First-principles data

crystal  symmetry  case  theory  result
Al3BP3Sb  P3m1  -  DFT (r2SCAN)  volumetric mass density 3.142 g/cm3; mean nearest-neighbour (NN) spacing 2.324 Å; unit-cell edge length a 3.812 Å; cell parameter along the c axis 12.87 Å; avg. NN distance at the Al site (4 neighbors) 2.401 Å
FrCsPtH2  Cmcm  -  DFT (r2SCAN)  formation energy -0.37 eV per atom
MoPt3  P63/mmc  -  HISS  N(E) within ~0.4 eV of E_F 0.460 states/eV per atom
AlSCl  P3m1  +1% uniaxial strain parallel to [1-100]  revPBE0  computed energy band gap 5.69 eV